First-principles data

Crystal & Space group & System & Method & Remark & Result \\
\hline
intermetallic Zr4IrGa & P4/mcc & neutral V_Ga, 24-site supercell, all Δμ = 0 relative to the elemental phases & r2SCAN+SOC & - & ΔEf 2.61 eV \\
Ta3InB2 & P63/mmc & neutral Ta vacancy (6-fold site), 36-atom cell, from the pure elements & HSE & doubtful: it includes the strain energy of another functional's geometry & ΔEf 8.47 eV \\
(001)-oriented MgZnSi2O6 surface & C2/c & film 9.9 angstroms in thickness & HSE12 & doubtful: it includes the strain energy of another functional's geometry & E_surf 1.29 J/m^2 \\
Ta5W & P4/mmm & (110) surface, 9.2 Å film & HISS & doubtful: it includes the strain energy of another functional's geometry & E_surf 2.89 J/m^2 \\
palladium mercury phosphide (Pd5HgP) & P4/mmm & neutral V_Pd (12-fold site), simulation box of 28 atoms & r²SCAN & - & mean outward displacement of first-shell atoms from the defect site -0.025 Å; maximum atomic displacement in the host lattice 0.092 Å \\
rutile-type iridium dioxide & - & P_Ir, 1-in-8 replacement & HSE & - & electronic DOS in a window of about ±0.4 eV centered on the Fermi energy 0.265 states/eV per atom \\
Cd4Se3S & P-43m & - & LDA & doubtful: it includes the strain energy of another functional's geometry & enthalpy of mixing ΔH_mix from the F-43m end members CdS and CdSe 4.241 meV atom⁻¹ \\
MgCd2SSe2 & Imm2 & - & GGA-PBEsol & - & theoretical width of the largest electronic gap close to EF 1.193 eV; theoretical E_gap (HOMO-LUMO) 1.193 eV \\